| crystal | case | functional | remark | result |
|---|---|---|---|---|
| gaseous PMe2(SMe)⁺ | doublet, cation of: (methanethiolato)dimethylphosphine | ωB97X-D3(BJ) | - | central atom–ligand distance d(P–C) 1.802 angstrom; distance between P and S 2.017 angstrom; angle between two P–C bonds 112 deg; min ∠C-P-S 107 deg; maximum bond angle θ(C-P-S) 114 deg |
| gas-phase reaction AlFCl2 → AlFCl + Cl | - | CCSD(T)//PBE0-D3(BJ) | not checked against measurements | bond dissociation enthalpy, ΔH_298 481.4 kJ/mol |
| reaction in water with H2O and SiF3(OGe(OH)3) as reactants and SiF3(OH) and Ge(OH)4 as products | undissociated molecules at 1 mol/L in pure water, no explicit solvent | ωB97M-V/C-PCM//B3LYP-D4 | checked against only a few measurements | ΔG_rxn at 25 °C -3.0 kJ/mol |
| isolated neutral S–Kr diatomic system | lowest electronic state found | scalar-relativistic r2SCAN | - | E(next) − E(lowest) for the electron configurations found at R = 3 Å 0.33 eV; E(next) − E(lowest) for the electron configurations found at R = 3.25 Å 0.16 eV |